Calculated properties

In₂AsSb in P3m1, #156; MACE-MPA-0 (machine-learned potential); formation energy from the elements -0.2 eV per atom
CSi₃ in P3m1, #156, v_Si⁰ defect (site 5 of 6), 32-atom supercell at -0.5% (0001) epitaxial strain; DFT-PBEsol; average displacement of first-nearest-neighbor atoms away from the defect site -0.412 angstrom; largest host-atom relaxation distance 0.490 angstrom